Relaxed structures from a DFT study of a free-standing 0.22 nm thick (100) film of TaC (Fm-3m); 1 atomic layer

They can include metastable forms, forms that only their symmetry keeps from distorting, and reference structures, such as a clean host or a free molecule. Many lattices were held, and may come from another functional.

A film (1 C and 1 Ta atoms), relaxed in PBEsol:
2
Lattice="3.1587 0 0 0 3.1587 0 0 0 15" pbc="T T F"
Ta 0 0 7.5
C 1.579 1.579 7.5

A film (1 C and 1 Ta atoms), relaxed in r2SCAN:
2
Lattice="3.1587 0 0 0 3.1587 0 0 0 15" pbc="T T F"
Ta 0 0 7.5
C 1.579 1.579 7.5

A film (1 C and 1 Ta atoms, net moment 1 μB), relaxed in r2SCAN:
2
Lattice="3.1587 0 0 0 3.1587 0 0 0 15" pbc="T T F"
Ta 0 0 7.5
C 1.579 1.579 7.5
